First-principles data

HfSi/O-terminated diamond(111) interface / r2SCAN with HSE06 band edges (remark: this method failed its lab check) / Schottky barrier to the conduction band 3.61 eV / Schottky barrier to the valence band 1.69 eV
cubic CdS(110) with a tetragonal AgInSe₂(110) overlayer / r2SCAN+rVV10 with HSE06 band edges (remark: not checked against measurements) / barrier height for holes going from AgInSe₂ to CdS 0.96 eV / barrier height for electrons going from CdS to AgInSe₂ -0.27 eV
ZrO2-terminated cubic perovskite-type BaZrO₃(001)–K(110) interface / r2SCAN+rVV10 (remark: this method failed a lab check: a work of adhesion's change between two substrates) / interfacial cleavage energy 0.63 J/m^2 / min(W_sep, 2γ_metal) 0.26 J/m^2 / Young–Dupré contact angle 0 degrees
hexagonal Ru₇B₃(11-20)/orthorhombic ScAlN₂(010) [wurtzite (10-10)] / r2SCAN+rVV10 (remark: this method failed a lab check: work of separation) / work of separation (WoS) 3.00 J/m^2
Ta2B on InGaAs2(001) / r2SCAN / interfacial energy γ 1.44 J/m^2
rock salt-type MgO(001)–Os(0001) interface / r2SCAN+rVV10 with HSE06 band edges / Schottky barrier to the conduction band 4.54 eV
Bi(0001)–ZrS₃ monolayer interface / r2SCAN+rVV10 / unrelaxed work of separation W_sep 0.303 J/m^2 / interfacial spacing 3.29 angstrom / work function Φ of the contact 4.067 eV / vacuum level shift on adding the 2D layer 0.680 eV
cubic Pd₁₃Te₃(100)/tetragonal Sr₂ZnN₂(001) / r2SCAN+rVV10 (remark: this method failed a lab check: work of separation) / work of separation (WoS) 1.55 J/m^2
a-Zr₀.₆Zn₀.₄O₁.₆/GaN insulator-semiconductor interface / r2SCAN (remark: a learned potential made the glass) / density of the insulating layer 5.439 g cm⁻³ / ε_inf (insulator) 4.397
Zr/SiGe(100) interface / r2SCAN / interfacial energy γ -2.12 J/m^2
F-43m GaP(110) on F-43m ZnS(110) / r2SCAN+rVV10 with HSE06 band edges (remark: this method missed its lab check) / barrier height for electrons going from ZnS to GaP -0.06 eV
Si→Bi substitution at the MoSi₂(110)/Si(001) junction interface, 1.12×10¹⁴ per cm² / HSE06 (remark: a nearly equal site gives another shift; an idealized interface; the same calculation in r2SCAN failed its lab check) / relative energy E_rel on an interior Si lattice site (main interface site taken as zero) 1.04 eV / substitutional impurity energy in the third atomic plane of silicon, referenced to the principal interface site -0.05 eV / ΔE vs. main interface site (Si site, atomic layer 1 of Si) 0.00 eV / substitutional impurity energy on the silicon site in the bulk region of MoSi₂, referenced to the principal interface site 3.26 eV